Computed values

formula & case & functional & remark & ΔG(TS3, Si–O cleavage) vs. separated reactants at 25 °C [kJ mol⁻¹] \\
\hline
Si-O bond breaking by H3PO4(aq) in SiO2 modeled as a Si(OH)2F-OSiH3 cluster & A-type (associative) path, +1 explicit H2O, 1 M etchant & DLPNO-CCSD(T)/CBS//B3LYP-D4 plus ωB97M-V/SMD solvation & this method missed its lab check; in ωB97M-V/SMD it lies below a neighboring minimum, so is no barrier from that side & 59.3 \\